First-principles data

Task: estimate the r2SCAN+U result for Ce3NbO6Cl3 (space group P6_3/m, hexagonal).
Answer: G 52.2 GPa, E 134 GPa, Poisson coefficient 0.28, mass per unit volume 5.90 g/cm^3, inverse volume compressibility 99.9 GPa and universal anisotropy 0.32

Q: What does r2SCAN give for CoRh2Pt (space group P4/mmm, tetragonal)?
A: The G is 125 GPa, the E is 320 GPa, the Poisson coefficient is 0.28, the mass per unit volume is 14 g/cm^3, the inverse volume compressibility is 247 GPa and the universal anisotropy is 0.55.

Task: estimate the r2SCAN+rVV10 result for C8H9F8N4NiSb (space group P4/nmm, tetragonal).
Answer: G 10.2 GPa, E 28.5 GPa, Poisson coefficient 0.39, mass per unit volume 2.68 g/cm^3, inverse volume compressibility 42.8 GPa and universal anisotropy 13

Task: estimate the r2SCAN result for Hf2S (space group P63/mmc).
Answer: G 81.0 GPa, E 204 GPa, Poisson coefficient 0.26, mass per unit volume 11.1 g/cm^3, inverse volume compressibility 138 GPa and universal anisotropy 0.35
Experiment gives it a density of 11 g/cm³ (x-ray).